Simulation summary

the ionizing electron–GeH2(OH)2 collision in the gas phase that yields the GeH2(OH) cation, a neutral OH fragment and 2 free electrons was studied in B2GP-PLYP-D3(BJ)//ωB97X-D3(BJ) (remark: not checked against measurements), where its thermodynamic energy threshold E_thr at 0 K equals 11.92 eV.